First-principles data

We ran r2SCAN+rVV10 on the band of the antisymmetric C-H stretch of CH3 bonded to N (mixed with the symmetric C-H stretch of CH3 bonded to C; 2 modes per cell) at the reacting site before the step O-Hf(NEtMe)(OH)2* + H2O → O-Hf(OH)3* + HNEtMe (earlier: Hf(NEtMe)4 binds at O-H and loses NEtMe as HNEtMe, then H2O replaces the grafted group's NEtMe with OH, releasing HNEtMe (twice)) on α-cristobalite SiO2(101) with 4.9 single silanols per nm² (1.6 nm² cell) (remark: such values missed their lab check in r2SCAN+rVV10) and found that its harmonic wavenumber of the band's lowest mode is 3013 cm-1, its harmonic wavenumber of the band's highest mode is 3037 cm-1, its harmonic wavenumber (as seen by a field normal to the surface) is 3025 cm-1 and its harmonic wavenumber (as seen by a field parallel to the surface) is 3037 cm-1.